DFT results

| Formula | Functional | Remark | Result |
|---|---|---|---|
| adjacent V_W–H_ad pair in a free-standing 2H-WSe2 monolayer | HSE06 | such sites, shapes and spins missed their lab check | height of the H atom above the sheet's outer atomic plane (charge -2) 1.11 Å; Bader charge of the H atom (charge -2) -0.13 e |
| an adatom of H on free-standing monolayer GeS (puckered) | HSE06 | such sites, shapes and spins missed their lab check | height of the H atom above the sheet's outer atomic plane (charge 0) 0.57 Å; Bader charge of the H atom (charge 0) -0.30 e; net spin moment (charge -1) 0.0 μB; distance from the H atom to its nearest neighbour, Ge (charge -1) 1.79 Å; height of the H atom above the sheet's outer atomic plane (charge -1) 0.35 Å; Bader charge of the H atom (charge -1) -0.41 e |